- reaction SiH3Cl* → SiH2Cl* + H* on Si-terminated IrSi(011) (axes b < a < c) precovered with 2.5 CH2CHCH2 per nm², 1.57 nm² cell: r2SCAN+rVV10//rev-vdW-DF2 (remark: the same calculation in rev-vdW-DF2 missed its lab check on clean surfaces' barriers; the layer rearranges into a higher form than its reference, and a lower one may exist; DFT didn't follow the whole path) forward activation barrier from the adsorbed reactant 0.26 eV, reverse barrier referenced to the products adsorbed separately 2.73 eV, E$_{TS}$ relative to the gas-phase reactant -0.06 eV, transition-state destabilisation relative to the clean surface, both energies referenced to the gas (positive = less stable) 0.43 eV